Calculations on an O atom (bonded to 1 In, 2 Ga and 1 Zn; 3.62 Å from the defect) at interstitial H (charge +1; as a hydroxyl; nearest metals In at 2.6 Å, Ga at 2.6 Å, In at 3.0 Å, Ga at 3.0 Å and Zn at 3.5 Å) in low-density a-InGaZnO4 model with ρ = 5.53 g·cm⁻³ with LAK on r2SCAN geometries (remark: such values missed their lab check; a learned potential made the glass; includes a lasting rearrangement of the glass) yield a quadrupole coupling C_Q of ¹⁷O of -3.22 MHz.